InGaZnO4 quenched into the amorphous state at 270 K ps⁻¹, Ga atom (bonded to 5 O; 3.53 Å from the defect) at interstitial H (charge +1; as a hydroxyl; nearest metals Zn at 2.6 Å, In at 2.6 Å, In at 2.7 Å, Ga at 3.4 Å and Ga at 3.4 Å) / HSE06 on r2SCAN geometries (remark: such values missed their lab check; a learned potential made the glass) / gallium-71 quadrupolar coupling C_Q -13.0 MHz